First-principles data

fluorinated α-Al2O3(0001), with 15.3 bridging F per nm², recoil ejection of F from the surface, fluorine at the very top of the slab, attached through 2 F–Al bonds, recoiling perpendicularly outward, 0 K, 1.37 nm² cell by HSE06 on r2SCAN geometries (remark: not checked against measurements) → unrelaxed removal energy of neutral F (all atoms fixed) 7.55 eV
HCl-treated Si(111) (starting termination of one H per top Si, uptake of 2.6 HCl per nm²), recoil ejection of SiCl3 from the surface, recoil group: whole SiCl3, direction: outward normal, surface attachment: 1 Si-Si bond, depth of group's Si below highest atom: 0.82 Å, cell: 1.15 nm², temperature: 0 K by PBEsol on r2SCAN geometries (remark: the same calculation in r2SCAN missed its lab check on differences between elements' cohesive energies) → single-point removal energy of neutral SiCl3 with no geometry optimization 2.96 eV
bare Pd(110) surface, recoil ejection of Pd from the surface, kick along the outward normal to the Pd atom, which has 7 Pd-Pd bonds to the surface and is outermost, 0.86 nm² cell at 0 K by RPBE on r2SCAN geometries (remark: the same calculation in r2SCAN missed its lab check on differences between elements' cohesive energies) → unrelaxed removal energy of neutral Pd (all atoms fixed) 3.30 eV
(100)-oriented TiN with 8.4 × 10¹⁴ fluorine atoms/cm² added to its bare surface, recoil ejection of F from the surface, momentum imparted along the outward normal to the topmost atom, F, held to the surface by 1 F-Ti bond, 0.71 nm² surface cell at 0 K by PBEsol on r2SCAN geometries (remark: not checked against measurements) → unrelaxed removal energy of neutral F (all atoms fixed) 6.04 eV